First-principles data

With LAK, we obtain for SnPbCaSrO₆ in Cm (remark: doubtful: it includes the strain energy of another functional's geometry) an enthalpy of mixing ΔH_mix from the C2/m end members Sr₂PbSnO₆ and Ca₂PbSnO₆ of 4.797 meV atom⁻¹.